Q: What does r2SCAN ΔSCF on r2SCAN+rVV10 geometries give for a C atom (in a molecule with no bond to the surface; bonded to 3 H and C; 3.5 Å above the adsorbate-free surface's top heavy atom; one of 2 alike) of intact adsorbed (3-aminopropyl)triethoxysilane on amorphous SiO2 with 4.1 Si-CH3 per nm² (coverage 0.69 per nm²) (remark: not checked against measurements; one small patch, and a learned potential made the glass)?
A: The core-level C 1s binding-energy shift (relative to C bonded to 3 H and C in gaseous APTES) is -0.20 eV and the initial-state part of the C 1s shift (relative to C bonded to 3 H and C in gaseous APTES) is 0.28 eV.

Q: What does PBEsol ΔSCF on r2SCAN+rVV10 geometries give for an N atom (in C6H17HfN2O; bonded to 2 C and Hf; one of 2 alike) of the adsorbed product of the step O-Hf(NEtMe)3* + H2O → O-Hf(NEtMe)2(OH)* + HNEtMe (earlier: Hf(NEtMe)4 binds at O-H and loses NEtMe as HNEtMe) on (001)-oriented monoclinic ZrO2 after surface hydroxylation (7.5 × 10¹⁴ OH/cm² in bridging sites) (coverage = 0.93/nm2) (remark: not checked against measurements; the product may have lower forms)?
A: The core-level N 1s binding-energy shift (relative to N bonded to 2 C and Hf in gaseous Hf(NEtMe)4) is -0.64 eV.

Q: What does B3LYP-D4/C-PCM give for the first intermediate in the aqueous cleavage of the Si-C bond of SiF3-CH=CH2 (a cluster model of a low-k film, as made or after a plasma) by F⁻ (3 further explicit waters, etchant at 1 mol/L, associative path; at this point: adduct)?
A: The Si-C distance (bond to the leaving group) is 1.859 Å.

Task: estimate the RPBE//rev-vdW-DF2 result for the reaction CoCp(CO)2* → Co(CO)2* + (Cp)* on Si-terminated CoSi2(111) precovered with 3.4 (Cp) per nm² (lateral cell area: 1.49 nm²) (remark: the barrier may be far too high, as the path may not begin at the reactant's lowest pose; the layer rearranges into a higher form than its reference, and a lower one may exist; the search may have missed a lower arrangement of the layer; DFT didn't follow the whole path; the reactant is unbound in this method, so this means little).
Answer: activation barrier from the adsorbed reactant 2.83 eV

Task: estimate the HISS result for V_O near the orthorhombic Hf0.5Zr0.5O2(100)/amorphous Al2O3 interface (0.8 Å into the orthorhombic Hf0.5Zr0.5O2 from interface 1, at a site bonded to 1 Al + 1 Hf + 1 Zr) (remark: one site in one model; shallow levels aren't counted).
Answer: stable charge with the Fermi level at the VBM of orthorhombic Hf0.5Zr0.5O2 2 e and stable charge with the Fermi level at the CBM of orthorhombic Hf0.5Zr0.5O2 0.00 e

Task: estimate the r2SCAN result for a vacancy of Hf next to a vacancy of O in monoclinic HfO2 (P21/c) (on the O site with 3 Hf neighbours at a mean 2.08 Å, net spin 0 μB at charge -2 and 1 μB at charge -3, in a metastable form at charge -3) (remark: such energies were too low in their lab check).
Answer: vertical photoionization energy (electron release from charge -3) 1.57 eV

Task: estimate the r2SCAN+rVV10 result for the PtSSe/PtS2 heterobilayer, PtSSe top layer (Se-Pt-S from below) offset by 7/12 of the cell's long diagonal from AbC CaB stacking (stacking written bottom to top (capitals = anions), both layers on one strained lattice, AbC AbC at 1/3) (remark: not checked against measurements).
Answer: energy relative to AbC AbC stacking 17.65 meV per unit cell, interlayer spacing between the facing atomic planes 3.173 Å and electrostatic potential step (vacuum above minus below) -596.0 mV

Q: What does LAK on r2SCAN geometries give for an H on metal at an O vacancy holding one H (charge -1; with two electrons trapped on metals) in amorphous ternary oxide containing gallium and zinc in a mole ratio of 5 to 1 (remark: such values missed their lab check, which had only other elements; a learned potential made the glass; some sites include a lasting rearrangement of the glass)?
A: The size of the quadrupole coupling C_Q of ²H (mean over 27 sites) is 0.079 MHz, the size of the quadrupole coupling C_Q of ²H (lowest of 27 sites) is 0.039 MHz, the size of the quadrupole coupling C_Q of ²H (highest of 27 sites) is 0.113 MHz, the scatter (1σ) of the size of the quadrupole coupling C_Q of ²H (over 27 sites) is 0.019 MHz, the size of the quadrupole coupling C_Q of ²H (mean over the 8 sites where it's bonded to 1 Ga) is 0.077 MHz and the size of the quadrupole coupling C_Q of ²H (mean over the 10 sites where it's bonded to 2 Ga) is 0.088 MHz.

Task: estimate the r2SCAN result for iron replacing lanthanum (FeLa) in hexagonal La2O3 (P-3m1, No. 164) (μ_tot(q = +3) = 6 μB, μ_tot(q = +2) = 7 μB, q = +3 in a metastable atomic configuration) (remark: the same atoms are lower as another defect; may be a broken-symmetry spin state; the spin is unsure; a lower electronic state was found; such values missed their lab check).
Answer: effective phonon energy (charge +3, along the +3/+2 configuration coordinate) 31 meV, relaxation energy (charge +2, from the geometry of charge +3) 1.14 eV, Huang Rhys factor (charge +2, from the geometry of charge +3) 30, effective phonon energy (charge +2, along the +3/+2 configuration coordinate) 33 meV and emission width at 0 K (electron capture at charge +3) 0.53 eV

Task: estimate the ωB97X-D3(BJ) result for the post-reaction complex for the gas-phase ligand metathesis SnCl2 + Ga(CH3)3 → Sn(CH3)Cl + Ga(CH3)2Cl (spin multiplicity 1).
Answer: Sn-Cl distance (bond that the reaction breaks) 2.59 Å, Sn-Cl Mayer bond order (bond that the reaction breaks) 0.53, Ga-C distance (bond that the reaction breaks) 4.12 Å, Ga-C Mayer bond order (bond that the reaction breaks) 0.00, Sn-C distance (bond that the reaction forms) 2.16 Å and Sn-C Mayer bond order (bond that the reaction forms) 1.06

Q: What does RPBE on rescaled r2SCAN geometries give for the interstitial-interstitial H–N complex in Ru (P6_3/mmc, No. 194) (96-site supercell, H–N distance 5.06 Å, no shared host neighbors, H coordinated by 6 Ru and N by 6 Ru) (remark: not checked against measurements)?
A: The binding energy (positive if they attract) is -0.009 eV.

Task: estimate the r2SCAN-D4//ωB97X-D3(BJ) result for the gas-phase ion-pair formation e⁻ + InCp3 → InCp2⁺ (rearranged) + Cp⁻ + e⁻ (remark: not checked against measurements).
Answer: thermochemical threshold energy at 0 K 6.59 eV